crystal & space group & theory & result \\
\hline
silver gallium oxide AgGaO$_2$ & I$\bar{4}$2d, #122 & r²SCAN & one-dimensional r.m.s. amplitude of vibration of silver atoms at 298 K 0.165 Å; one-dimensional r.m.s. amplitude of vibration of gallium atoms at 298 K 0.099 Å; one-dimensional r.m.s. amplitude of vibration of oxygen atoms at 298 K 0.117 Å \\
barium chromium arsenide BaCr$_2$As$_2$ & I4/mmm, #139 & r²SCAN & one-dimensional r.m.s. amplitude of vibration of barium atoms at 298 K 0.104 Å; one-dimensional r.m.s. amplitude of vibration of chromium atoms at 298 K 0.097 Å; one-dimensional r.m.s. amplitude of vibration of arsenic atoms at 298 K 0.097 Å \\
Y2MnSe4 & Fd-3m & r2SCAN+rVV10 & one-dimensional r.m.s. amplitude of vibration of yttrium atoms at 298 K 0.105 Å; one-dimensional r.m.s. amplitude of vibration of manganese atoms at 298 K 0.109 Å; one-dimensional r.m.s. amplitude of vibration of selenium atoms at 298 K 0.105 Å \\
SCl$_2$ & P2$_1$2$_1$2$_1$, #19 & r2SCAN+rVV10 & one-dimensional r.m.s. amplitude of vibration of sulfur atoms at 298 K 0.174 Å; one-dimensional r.m.s. amplitude of vibration of chlorine atoms at 298 K 0.192 Å \\
Be$_2$Sn$_2$AsP$_3$ & C2, #5 & r²SCAN & one-dimensional r.m.s. amplitude of vibration of beryllium atoms at 298 K 0.093 Å; one-dimensional r.m.s. amplitude of vibration of tin atoms at 298 K 0.082 Å; one-dimensional r.m.s. amplitude of vibration of arsenic atoms at 298 K 0.081 Å; one-dimensional r.m.s. amplitude of vibration of phosphorus atoms at 298 K 0.081 Å \\
lanthanum rhodium iridium oxide LaRhIrO$_6$ & P$\bar{3}$1c, #163 & r²SCAN & one-dimensional r.m.s. amplitude of vibration of lanthanum atoms at 298 K 0.087 Å; one-dimensional r.m.s. amplitude of vibration of rhodium atoms at 298 K 0.071 Å; one-dimensional r.m.s. amplitude of vibration of iridium atoms at 298 K 0.070 Å; one-dimensional r.m.s. amplitude of vibration of oxygen atoms at 298 K 0.096 Å \\
FeSbO$_4$ & Cmmm, #65 & r2SCAN+U & one-dimensional r.m.s. amplitude of vibration of iron atoms at 298 K 0.062 Å; one-dimensional r.m.s. amplitude of vibration of antimony atoms at 298 K 0.052 Å; one-dimensional r.m.s. amplitude of vibration of oxygen atoms at 298 K 0.072 Å \\
intermetallic SrAg$_5$ & P6/mmm, #191 & r²SCAN & one-dimensional r.m.s. amplitude of vibration of strontium atoms at 298 K 0.132 Å; one-dimensional r.m.s. amplitude of vibration of silver atoms at 298 K 0.113 Å \\
ScSeS & C2/m, #12 & r²SCAN & one-dimensional r.m.s. amplitude of vibration of scandium atoms at 298 K 0.096 Å; one-dimensional r.m.s. amplitude of vibration of selenium atoms at 298 K 0.108 Å; one-dimensional r.m.s. amplitude of vibration of sulfur atoms at 298 K 0.091 Å \\
BaAl$_2$TeO$_6$ & C2/c, #15 & r²SCAN & one-dimensional r.m.s. amplitude of vibration of barium atoms at 298 K 0.088 Å; one-dimensional r.m.s. amplitude of vibration of aluminum atoms at 298 K 0.076 Å; one-dimensional r.m.s. amplitude of vibration of tellurium atoms at 298 K 0.080 Å; one-dimensional r.m.s. amplitude of vibration of oxygen atoms at 298 K 0.102 Å \\
KNO$_3$ phase IV & - & r²SCAN & one-dimensional r.m.s. amplitude of vibration of potassium atoms at 298 K 0.170 Å; one-dimensional r.m.s. amplitude of vibration of nitrogen atoms at 298 K 0.157 Å; one-dimensional r.m.s. amplitude of vibration of oxygen atoms at 298 K 0.209 Å \\
BeZnSi$_2$P$_4$ & I$\bar{4}$, #82 & r²SCAN & one-dimensional r.m.s. amplitude of vibration of beryllium atoms at 298 K 0.089 Å; one-dimensional r.m.s. amplitude of vibration of zinc atoms at 298 K 0.086 Å; one-dimensional r.m.s. amplitude of vibration of silicon atoms at 298 K 0.073 Å; one-dimensional r.m.s. amplitude of vibration of phosphorus atoms at 298 K 0.073 Å \\